{"compound": "In2Ga2SSe3", "space_group": "Pm", "system": "-2.4% biaxial strain in the (001) plane", "method": "vdW-DF-C09", "harmonic mean of the directional hole effective masses [m0]": 0.341}
{"compound": "S3Se3SnZr2", "space_group": "R3", "method": "r2SCAN+rVV10", "harmonic mean of the directional hole effective masses [m0]": 0.364}
{"compound": "C4H10Se", "space_group": "P1", "method": "DFT (LDA)", "harmonic mean of the directional hole effective masses [m0]": 4.532}
{"compound": "HfS6SnZr", "space_group": "P3m1", "method": "DFT-r2SCAN", "harmonic mean of the directional hole effective masses [m0]": 0.875}